DFT results

A F_{i} center in cubic diamond (carbon) (charge -1) was studied in PBEsol (remark: from a small supercell, whose images affect the defect strongly; rough, as an atom is too loosely held to be harmonic), where its stretching force constant between F and C (the nearest C) equals 19.3 eV/Å², its stretching force constant between F and C (the 2nd nearest C) equals 4.4 eV/Å², its stretching force constant between F and C (the 3rd nearest C) equals 13.8 eV/Å² and its stretching force constant between F and C (the 4th to 5th nearest C) equals 13.6 eV/Å².